Au on Hf's site in monoclinic HfO2 (P21/c) (charge 0, spin 1/2, about C1 symmetry, nucleus: Au with 4 O at 1.94 to 2.01 Å, part of the defect, 3.01 Å from the atom with the most spin) was studied in r2SCAN on HSE06 geometries (remark: this charge is never the stable one), where its net spin within the atom's Voronoi cell equals 0.015 electrons.